DFT results

Calculations on gaseous Rh(NH2)(chd)⁺ (doublet, cation of: amido(1,3-cyclohexadiene)rhodium) with ωB97X-D3(BJ) yield a Rh–N distance of 1.878 angstrom, a shortest distance from the central rhodium atom to a ligand carbon atom of 2.065 angstrom, a longest Rh–C distance from the central atom to a ligand of 2.318 angstrom and a N-Rh-chd angle of 135 degrees.
Calculations on the reaction O-[C4H12NSi]* + MoCl5 → O-MoCl4* + [C4H12NSi]Cl at a full inhibitor layer of bis(dimethylamino)dimethylsilane (bound by SiMe2(NMe2)2 + H* → SiC4H12N* + C2H7N; 1.8 per nm²) on amorphous Al2O3 surface bearing 7.2 OH groups per nm² (1.11 nm² cell) with r²SCAN+rVV10 (remark: an unconfirmed saddle; one patch of a glass that a learned potential made; other bonds change too; the slab has a lower form) yield a transition-state Bader charge of the reacting O atom of -1.04 e, a transition-state Bader charge of the reacting Si atom of 3.00 e, a transition-state Bader charge of the reacting Mo atom of 2.23 e and a transition-state Bader charge of the reacting Cl atom of -0.67 e.